## thermal ALD of NiSi on Ni/Si-terminated NiSi(111) using NiCl2 and then Si3H8, doses: 10 Pa for 2 s then 100 Pa for 10 s, with 5 s purges
a mean-field microkinetic model on RPBE//rev-vdW-DF2 (worse than guessing on published processes) results
remark: this model missed its lab check; growth from the precursor alone may be false; some by-products' volatility is assumed; self-limited growth, off the film's composition; the amount may depend on the film's assumed reach
net growth per cycle (GPC) of Ni at 300 °C: 4.4 atoms/nm²
net growth per cycle (GPC) of Si at 300 °C: 2.2 atoms/nm²

## thermal NiSi2 ALD on Si-terminated NiSi2(111) with the amidinate precursor Ni(Me-amd)2 followed in turn by the co-reactants Si2Cl6 and H2, doses: 10 Pa for 2 s then 100 Pa for 10 s then 100 Pa for 10 s, with 5 s purges, Me-amd: N,N'-dimethylacetamidinate
a mean-field microkinetic model on r2SCAN+rVV10//rev-vdW-DF2 (worse than guessing on published processes) results
remark: this model missed its lab check; growth from the precursor alone may be false; the precursor already loosens a ligand as it lands; the model has no sink for the precursor's carbon, so any that stays limits growth; saturation is unsure, as dense layers rebuild the surface; no growth of NiSi2, with solid C favoured; that may be false, as this functional puts deposition too far uphill; not yet steady
net growth per cycle (GPC) of Ni at 200 °C: 0.010 atoms/nm²
net growth per cycle (GPC) of Si at 200 °C: 0.00 atoms/nm²
net growth per cycle (GPC) of Ni at 300 °C: 0.015 atoms/nm²
net growth per cycle (GPC) of Si at 300 °C: 0.00 atoms/nm²

## thermal ALD of Ni2Si on Ni-terminated δ-Ni2Si(100) (axes b < a < c) from Ni(CH2CHCH2)Cp, then SiH3CH3, doses: 10 Pa for 2 s then 100 Pa for 10 s, with 5 s purges
a mean-field microkinetic model on rev-vdW-DF2 (worse than guessing on published processes) results
remark: this model missed its lab check; growth from the precursor alone may be false; the precursor already loosens a ligand as it lands; the model has no sink for the precursor's carbon, so any that stays limits growth; saturation is unsure, as dense layers rebuild the surface; no growth of Ni2Si, with solid C favoured; that may be false, as this functional puts deposition too far uphill
net growth per cycle (GPC) of Ni at 400 °C: 0.00 atoms/nm²
net growth per cycle (GPC) of Si at 400 °C: 0.00 atoms/nm²